First-principles data

At the MS2 level, GaB2NP2 (P3m1) shows a hole eff. mass (directional harmonic avg.) of 0.401 mₑ.
At the DFT-LDA level, CsKLi4AsP (Pmm2) (remark: doubtful) shows a hole eff. mass (directional harmonic avg.) of 0.449 mₑ.
At the rSCAN level, RbTaOI2Br2 (C2) (remark: doubtful) shows a hole eff. mass (directional harmonic avg.) of 0.774 mₑ.
According to rVV10, MgGeTe2 (P63mc) has a hole eff. mass (directional harmonic avg.) of 0.368 mₑ.